Within r2SCAN+U+rVV10, alpha-VO(SO4) (P4/n) (remark: the magnetic order is undecided) is found to have a net magnetic moment μ of 0.14 Bohr magnetons per atom.